Simulation summary

[HSE06 hybrid DFT] interstitial O in amorphous In-Ga-Zn oxide (In:Ga:Zn = 4:1:1), at a site where it rests at charge 0 as a peroxide ion, with O bonded to Ga at 2.00 Å, In at 2.26 Å, Zn at 2.30 Å, and O bonded to Zn at 1.99 Å, Ga at 2.03 Å, In at 2.28 Å, Fermi level at the conduction band minimum, against ½O2 (remark: a learned potential made the glass; not checked against measurements, and a related check on crystals missed; a single hole may be bound too weakly; one site in one model; includes a lasting rearrangement of the glass): formation energy at charge -1 = 0.08 eV
[r2SCAN with half a core hole] a-InGaZnO4 obtained at a quenching rate of 270 K ps⁻¹, O atom (neighbours Ga at 1.87 Å (which has 4 O), Zn at 2.01 Å (4 O), Zn at 2.08 Å (4 O), In at 2.30 Å (6 O)), pristine structure from quench run 5, 1 eV line broadening, absolute energy scale set by the measured peak of ZnO (remark: not checked against measurements; a learned potential made the glass): σ_peak of the O K-edge absorption (single peak) = 1.82 Mb
[LC-ωPBE-D3(BJ)/SMD//B3LYP-D4] B-O bond cleavage of BF2-OSi(OH)3 (borosilicate glass cluster) by two HF in aqueous solution, associative reaction path, 1 M etchant as a preformed complex, 3 added explicit waters (remark: this method missed its lab check; rough, as its top isn't a saddle): Gibbs energy of activation at 25 °C taken as the largest increase from the reactants or any preceding minimum = 83.4 kJ mol⁻¹, log10 of the reaction rate per bond in 1/s from the Eyring equation at 25 °C with the preassociated etchant complex at 1 M = -1.8
[r2SCAN ΔSCF] monoclinic HfO2 in P21/c, No. 14, Sn(Hf)-Zr(Hf), charge -2, atom: O with 1 Zr at 1.98 Å, 1 Hf at 2.08 Å and 1 Sn at 2.17 Å, 2.0 Å from the defect (remark: such values missed their lab check): O 1s binding energy shift with respect to the corresponding site in the pristine bulk = -0.84 eV, O 1s core-level shift with respect to the site-averaged pristine bulk value = -1.08 eV, initial-state contribution to the O 1s core-level shift relative to the same site in the perfect crystal = -0.60 eV, final-state term of the O 1s CLS (referenced to the equivalent site in the defect-free bulk) = -0.24 eV
[a mean-field microkinetic model on RPBE//rev-vdW-DF2 (worse than guessing on published processes)] thermal ALD of Cu on Cu(111) from Cu(P(CH3)3)(acac), then HI, then H2, doses: 10 Pa for 2 s then 100 Pa for 10 s then 100 Pa for 10 s, with 5 s purges, acac: acetylacetonate (remark: this model missed its lab check; the model has no sink for the precursor's carbon, so any that stays limits growth; etching; that may be false, as this functional puts deposition too far uphill; etching may be this functional's error): net Cu GPC at 300 °C = -4.6 atoms/nm², net Cu GPC at 400 °C = -260 atoms/nm²
[HSE06-D3(BJ)//r2SCAN+rVV10 with a CCSD(T) cluster correction] α-cristobalite SiO2(101) with 4.9 single silanols per nm², reaction O-Sn(NMe2)3* + H2 → O-SnH(NMe2)2* + HNMe2 (co-reactant's ligand exchange; following O-H* + Sn(NMe2)4 → O-Sn(NMe2)3* + HNMe2; the grafted Sn is bonded to one O of the surface), 1.63 nm² cell (remark: r2SCAN+rVV10 missed its lab check on barriers): transition-state energy above the adsorbed reactants = 1.03 eV, transition-state energy relative to the separated reactants = 0.91 eV, reverse activation energy relative to the adsorbed products = 1.42 eV, overall energy barrier including desorption (largest rise from any state to a subsequent one) = 1.03 eV
[HSE06 hybrid DFT] an O vacancy with added S near the interface of amorphous Al2O3 on amorphous InGaZnO4, 0.7 Å into the amorphous InGaZnO4 from interface 2 (remark: one site in one model; one charge is only metastable; the passivant doesn't stay bonded at the defect; includes a wider rearrangement of the stack; an unsure charge correction; its depth differs with its charge; this method missed its lab check): defect level (+4/+3) above EV of a-InGaZnO4 = 4.19 eV
[DFT (PBEsol)] Mo_4 cluster on the clean GaN(10-10) surface, most favorable adsorption geometry found, cluster unreacted with the surface (remark: the same calculation in r2SCAN+rVV10 missed its lab check; the intact adatom is only metastable; rests on an intact structure that is metastable against reacting with the surface): binding energy per atom relative to isolated adatoms (positive = bound) = 1.51 eV, E_(N−1) + E1 − EN (adsorbed clusters and isolated adatom) = 2.15 eV